Simulation summary

Nb2PdSi2 (P4/mbm), Hf substituting for Nb, 1 in 12 / rev-vdW-DF2 / density of states within about 0.4 eV of the Fermi level 0.544 states/eV per atom